* amorphous GeS₂ network, one HF molecule, at one cell's bottleneck, in a ring of 8 Ge and 8 S atoms, centred 2.41 Å from the nearest atom of the undisturbed glass, closest contact H to S 1.97 Å: r²SCAN+rVV10 (remark: not checked against measurements; a learned potential made the glass) permeation activation energy EP (maximum along the most favorable pathway through the glass, measured from the free gas) -0.03 eV, migration energy Em (deepest site to the peak of the lowest-barrier path across the glass) 0.46 eV, zero-point vibrational energy correction to the permeation barrier height 0.05 eV
* amorphous HfAl₂O₅ network, one Kr atom, at one cell's bottleneck, in a ring of 4 Al, 2 Hf and 6 O atoms, centred 1.14 Å from the nearest atom of the undisturbed glass, closest contact Kr to O 2.47 Å: r²SCAN+rVV10 (remark: not checked against measurements; a learned potential made the glass; bonds of the glass change; one of the path's saddles is unconfirmed, so the barrier may be too low; a lower path may be missing) permeation activation energy EP (maximum along the most favorable pathway through the glass, measured from the free gas) 6.91 eV, migration energy Em (deepest site to the peak of the lowest-barrier path across the glass) 4.16 eV, zero-point vibrational energy correction to the permeation barrier height 0.03 eV